Simulation summary

Within r2SCAN meta-GGA, a substitutional mercury impurity at the zinc site in Zn2PdPt5 (space group Pbam, No. 55) (1/8 substitution) is found to have an a-axis length of 5.516 Å, a length of lattice vector b of 11.06 Å, a cell parameter along the c axis of 3.917 Å, a mean dopant–neighbour distance over the 12 closest atoms of 2.820 Å and a lattice volume change on a per-atom basis of 1.432 %.
The (010) surface plane of HgCaSrP2 (space group Cmc21, No. 36) (8.3 Å slab) was studied in vdW-DF3-opt1 (remark: doubtful: it includes the strain energy of another functional's geometry), where its surface energy γ equals 0.9 J/m^2.
The (001) surface of ZrCuGe (space group P4/nmm) (13.3 Å film) was studied in HSE06 hybrid DFT (remark: doubtful: it includes the strain energy of another functional's geometry), where its surface energy γ equals 2.0 J/m^2.
Within r2SCAN meta-GGA, a neutral rubidium vacancy in AgRb2Br3Cl (space group Amm2, No. 38) (28-atom host supercell) is found to have a mean outward NN displacement Δr around the defect of 0.075 Å and a maximum atomic displacement in the host lattice of 0.153 Å.
Within r2SCAN meta-GGA, Ca6SeTe5 (space group C2/m, No. 12) is found to have an average volume per atom of 31 A^3/atom.
Within HSE06 hybrid DFT, BiSnIn2Au (space group P3m1, No. 156) (remark: doubtful: it includes the strain energy of another functional's geometry) is found to have a formation energy of 0.0 eV/atom.
The (110) surface plane of Ru5ZrSc4 (space group P4/mmm, No. 123) (9.0 Å slab) was studied in r2SCAN+SOC, where its calculated band-gap energy equals 0.0 eV.
Within HSE06 hybrid DFT, a neutral indium vacancy (site 3 of 3) in ordered In0.875Al0.125P (space group Fmm2, No. 42) (32-atom cell, chemical potentials of the pure elements) (remark: doubtful: it includes the strain energy of another functional's geometry) is found to have a formation energy E_f of 5.5 eV.
Within GGA-PBEsol, Al2Ni (space group Immm, No. 71) is found to have a N(E) within ~0.2 eV of EF of 0.273 states/eV per atom and an average band velocity magnitude at EF of 7.533 10⁵ m/s.
The (10-11) surface plane of Ga2InLa4 (space group R-3m, No. 166) (13.4 Å slab) was studied in r2SCAN+SOC, where its N(E) within ~0.2 eV of EF equals 0.780 states/eV per atom.
Within r2SCAN meta-GGA, Ga4AlBAs4Sb2 (space group Cm) is found to have a me* of 0.07 m0.
Within HSE06 hybrid DFT, the (11-20) surface of Ba2Ag2AsSb (space group P-6m2) (9.4 Å film) is found to have a calculated Eg (direct) of 1.028 eV.
Within DFT-LDA, a neutral selenium vacancy (site 1 of 3) in ordered GaTe0.25Se0.75 (space group Pmn21, No. 31) (32-atom cell, chemical potentials of the pure elements) (remark: doubtful: it includes the strain energy of another functional's geometry) is found to have a formation energy E_f of 3.1 eV.
Na2TlNbO4 (space group I-42m) was studied in DFT-LDA, where its calculated max. energy gap near EF equals 3.330 eV and its calculated gap between the highest occupied and lowest unoccupied levels equals 3.330 eV.
The (11-20) surface plane of VCrCsCl6 (space group P312, No. 149) (6.2 Å slab) was studied in GGA-PBEsol, where its conduction band minimum below the vacuum level equals 4.8 eV.
Within vdW-DF2, ZnNi4 (space group I4/m, No. 87) is found to have a N(E) within ~0.2 eV of EF of 1.207 states/eV per atom, a spin polarization near EF of -56.64 % and a largest local magnetic moment (spin contribution) of 0.324 μ_B.
Within optPBE-vdW, Al substituting for Tl in Na2TlFeO4 (space group P2/m) (1 in 4) is found to have a total spin moment ms of the cell of 0.000 μ_B and a largest local magnetic moment (spin contribution) of 3.873 μ_B.
Within vdW-DF2, a neutral silicon vacancy (site 6 of 7) in ordered Ge0.125Si0.875 (space group Pmn21, No. 31) (silicon-rich, 32 atoms/cell) (remark: doubtful: it includes the strain energy of another functional's geometry) is found to have a formation energy E_f of 2.6 eV.
A substitutional vanadium impurity at the tungsten site in CrW (space group Pm-3m, No. 221) (doped with 25% vanadium) was studied in mBEEF, where its N(E) within ~0.4 eV of EF equals 0.538 states/eV per atom.
Within r2SCAN meta-GGA, a neutral barium vacancy (14-fold site) in BiBa4TeO (space group P21/m, No. 11) (28-atom host supercell) is found to have a mean outward NN displacement Δr around the defect of 0.117 Å and a maximum atomic displacement in the host lattice of 0.370 Å.
Within HSEsol, Zn2CdS2Se (space group P63mc, No. 186) is found to have a calculated Eg (direct) of 2.276 eV.
Neutral aluminum on the antimony site in ordered Ga0.75Al0.25P0.75Sb0.25 (space group Pmm2, No. 25) (32-atom cell, chemical potentials of the pure elements) was studied in GGA-PBEsol (remark: doubtful), where its formation energy E_f equals 1.1 eV.
Within r2SCAN+D3(BJ), a neutral N vacancy (site 2 of 2) in YSc2Ga3N6 (space group C2/m) (36-atom cell, from the pure elements) is found to have a formation energy E_f of 3.8 eV.
RuTiBa2O6 (space group P4/mmm, No. 123) was studied in r2SCAN meta-GGA, where its a-axis length equals 3.997 Å and its cell parameter along the c axis equals 8.018 Å.
AlMn3Cr2 (space group P4/mmm, No. 123) was studied in PET-OMat-S (machine-learned potential), where its formation energy equals -0.2 eV/atom.
The (010) surface plane of Al4Co2Ru3Ta (space group Amm2, No. 38) (4.2 Å slab) was studied in GGA-PBEsol, where its N(E) within ~0.2 eV of EF equals 0.974 states/eV per atom, its spin polarization near EF equals -25.24 % and its largest local magnetic moment (spin contribution) equals 1.216 μ_B.
The (11-20) surface plane of ZnNiBe6 (space group R-3m, No. 166) (3.7 Å slab) was studied in SG4, where its workfunction equals 4.9 eV.
The (100) surface plane of Fe2YGe2 (space group I4/mmm, No. 139) (7.9 Å slab) was studied in GGA-PBEsol, where its net magnetization equals 0.6 μ_B/atom.
ordered Ti5Si0.5Ge0.5 (space group C2/m, No. 12) was studied in HSE06 hybrid DFT, where its calculated band-gap energy equals 0.0 eV.
Within OFR2, ReO3 (space group P6/mmm, No. 191) (remark: doubtful: it includes the strain energy of another functional's geometry) is found to have a formation energy of -1.3 eV/atom. As measured, ReO3 (Pm-3m) has a formation enthalpy of -605 kJ/mol, or -1.568 eV/atom (298 K).
Within vdW-DF-cx, Ga2Cu2Ag (space group P4/mbm, No. 127) is found to have a N(E) within ~0.4 eV of EF of 0.208 states/eV per atom.
ZnPt2Rh (space group Cmmm, No. 65) was studied in BEEF-vdW, where its N(E) within ~0.4 eV of EF equals 0.773 states/eV per atom.